Simulation summary

PdTeIBr in P21/m, no. 11 by LDA (remark: doubtful: it includes the strain energy of another functional's geometry) => energy of mixing from PdTeI2 and PdTeBr2 in the P21/m structure 11.91 meV/atom